At the MACE-MPA-0+D3(BJ) (machine-learned potential) level, ordered Mg0.2Cd0.6Hg0.2Se0.2Te0.8 in Cm, monoclinic shows a S-wave velocity of the polycrystalline material of 1.422 km s⁻¹ and a θ_D^el of 147.8 K.